Calculated properties

thermal-mode ALD Ir on Ir(111) (precursor: IrH(PF3)4, co-reactant: H2O2), doses: 10 Pa for 2 s then 100 Pa for 10 s, with 5 s purges; a mean-field microkinetic model on r²SCAN+rVV10//rev-vdW-DF2 (worse than guessing on published processes) (remark: this model missed its lab check; the window has gaps); T_low of the atomic layer deposition window, scanned from 50 to 400 °C 50 °C
(10-10) face of beta-Si3N4 carrying 4.5 NH2 sites and 4.5 NH sites per nm², band of the bend of NH bonded to Hf and Si (one mode per cell) at the reacting site after the step N-H* + Hf(NMe2)4 → N-Hf(NMe2)3* + HNMe2, simulation cell of 1.3 nm²; rev-vdW-DF2 (remark: such values missed their lab check in r2SCAN+rVV10; the product may have lower forms); wave number (harmonic) 990 cm⁻¹
pristine AlN(10-10), surface Al atom (bonded to 3 N, and to C of the adsorbate; 0.1 Å above the adsorbate-free surface's top heavy atom) beside reacted AlMe2(OiPr) (split into C4H10AlO (on Al and N) and CH3 (on Al)), 0.59 nm⁻² coverage; PBEsol ΔSCF on r²SCAN+rVV10 geometries (remark: its lab check passed, but had no case like this; its calibration, in a metal, may not carry over; other products may be lower); Al 2p3/2 binding energy (referenced to the vacuum level of the adsorbate-free surface, calibrated to one measured line) 77.43 eV
Sn_i in amorphous Ni60Nb40, optimized from starting points in the largest free-volume pockets, avg. over sites; r²SCAN (remark: not checked against measurements; a learned potential made the glass; other atoms move most in some hops); E_sol at the TS of the minimum-barrier hop (vs. bulk Sn) 1.93 eV